Calculated properties

| Crystal | Symmetry | Case | Functional | Remark | Result |
|---|---|---|---|---|---|
| CaMgLa2 | P4mm, No. 99 | (110) face, 5.2 Å film | MACE-MPA-0 (machine-learned potential) | - | γ_surf 0.58 J/m2 |
| CdGaSbSe | R3m, No. 160 | - | DFT-r2SCAN | - | unit cell dimension a 4.328 Å; c 21.34 Å |
| Ag4Cu | - | thin (0001)-oriented layer, about 11 Å thick ({111} on the underlying cubic axes), with Pd for the outermost Ag | HISS | - | work function 5.29 eV |
| CaAu2Zn5 | Immm | (010) surface, 11.1 Å film | DFT-PBEsol | - | computed VBM–CBM gap 0.00 eV |
| Y6Zn5Al | Cmmm, No. 65 | - | HSE12s | - | DOS within ~0.4 eV of E_F 0.642 states/eV per atom |
| La3Ga3Al | P-1 | neutral Al-on-La antisite (next to 2 Al, 6 Ga and 4 La), 28-atom cell | HSEsol | - | DOS within ~0.4 eV of E_F 0.449 states/eV per atom |
| LaYSi2O7 | C2, No. 5 | - | DFT (LDA) | doubtful: it includes the strain energy of another functional's geometry | E_f -3.50 eV/atom |
| SrCaMg5Ag | Pm, No. 6 | - | DFT-PBEsol | - | DOS within ~0.4 eV of E_F 0.552 states/eV per atom |
| TmH3 | P63/mmc | (0001) surface, 12.8 Å film | DFT-PBEsol | doubtful: the run may have ended in a false, metastable or unconverged electronic or spin state | work function 5.25 eV |
| Co3PtNi2 | - | thin (100)-oriented layer, about 11 Å thick (on the ordered crystal's own axes), with Cu for the outermost Ni | HISS | doubtful: the cells may be in different spin or electronic states, so their differences needn't come from the stated change | work function 4.04 eV |
| chalcopyrite ZnGeP2 | I-42d, No. 122 | boron dopant on a germanium site, 1 in 8 | r2SCAN+rVV10 | - | energy of substitution 0.89 eV |
| MgCuP | P4/nmm, No. 129 | (001) face, 6.1 Å film | LAK | - | ionization energy 3.19 eV |
| In2AlBSb4 | Pmm2, No. 25 | - | optB88-vdW | - | computed HOMO-LUMO gap 0.000 eV |
| CaPd2GeSi | P4/nmm, No. 129 | neutral vacant calcium site, 30-atom cell, from the pure elements | DFT-r2SCAN | - | energy of formation 3.53 eV |
| Mg2Cd3Se2Te3 | Imm2 | neutral Te vacancy (next to 2 Cd and 2 Mg), 30-atom cell, from the pure elements | DFT-r2SCAN | - | energy of formation 3.07 eV |
| Nb2MoGe6 | C222, No. 21 | (001) face, 20.1 Å film | DFT (LDA) | - | work function 4.27 eV |